At the r2SCAN, from the Fermi surface level, Ir2MnW (Pmma) shows a ⟨ωp⟩ of 3.56 eV.

At the band alignment (HSE06, as a correction to r2SCAN+rVV10) level, a (0 1 0) slab of CdGe2N4Zn (Pc) (against: water) (remark: about 0.4 eV less on a face of like energy) shows a HSE06 driving force for photocatalytic H₂ evolution at pH 7 of 0.67 eV and a HSE06 limiting driving force for water splitting at pH 7 on the most stable surface of 0.67 eV.